With EAM (force field), we obtain for CoCu2 in P-6m2 a V/N of 11.7 A^3/atom.
Calculations on the (10-10) surface of Na2ThF6 in P321 (5.2 Å film) with r²SCAN yield a calculated smallest valence-to-conduction band gap at the same k-point of 7.160 eV.